{"compound": "CH3-terminated amorphous SiO2 (4.1 Si-CH3 nm⁻²)", "system": "surface C atom (bonded to 3 H, and to C of the adsorbate; 0.2 Å above the adsorbate-free surface's top heavy atom) beside reacted 2,2,6,6-tetramethyl-3,5-heptanedione (enol) (turned into C12H23O2 (with CH3 from the slab, on Si)), surface concentration Γ = 0.34 nm⁻²", "method": "HSE06 ΔSCF on r²SCAN+rVV10 geometries", "remark": "its lab check passed, but had no case like this; one small patch, and a learned potential made the glass; other products may be lower", "core-level C 1s binding energy (from the vacuum level of the adsorbate-free surface, calibrated to one measured line) [eV]": 289.40}
{"compound": "pristine Ru(0001)", "system": "C atom (bonded to 3 H and C; C-C 1.53 Å) of intact adsorbed AlEt3, surface concentration Γ = 0.99 nm⁻²", "method": "r²SCAN ΔSCF on r²SCAN+rVV10 geometries", "remark": "its lab check passed, but had no case like this; partly dissociated, with a bond stretched by over 18%", "core-level C 1s binding energy (from the Fermi level, calibrated to one measured line) [eV]": 284.40}